DFT results

- Li2TaNbO6 (lithium tantalum niobium oxide) (#148), (11-20)-oriented surface, d_slab = 5.2 Å: DFT-PBE (remark: doubtful: it includes the strain energy of another functional's geometry) E_surf 0.78 J/m2
- Ba2PtAuAs2 (P-6m2), (11-20) surface, 6.6 Å film: DFT-PBEsol work function Φ 3.43 eV
- AuLi3 intermetallic (#225), substitutional silver impurity at the gold site, 1 in every 8 substituted: SevenNet-l3i5 (machine-learned potential) energy of substitution 0.97 eV
- W3Ge2Si4 (#12), substitutional aluminum impurity at the silicon site (next to 2 Ge, 3 Si and 5 W), 1 in every 12 substituted: DFT-PBE density of states within about 0.4 eV of the Fermi energy 0.210 states/eV per atom
- betaII-Li3VO4: PBE+U (remark: doubtful) electron effective mass m* 7.37 mₑ
- cotunnite-type CaF2, (001)-oriented surface, d_slab = 13.9 Å: DFT-PBE (remark: doubtful: it includes the strain energy of another functional's geometry) E_surf 0.47 J/m2; vs lab value: CaF2 (Fm-3m): surface energy 0.45 J/m² (298 K)
- ReO3-type WO3, neutral tungsten-site vacancy, 32 atoms per supercell: DFT-PBEsol average nearest-neighbor outward relaxation at the defect site 0.027 Å, maximum host-atom displacement 0.027 Å
- ScGe2SbSe5 (#156), 2D slab, number of layers: 1: DFT (LDA) (remark: doubtful: it includes the strain energy of another functional's geometry) formation energy from the elements -0.60 eV atom⁻¹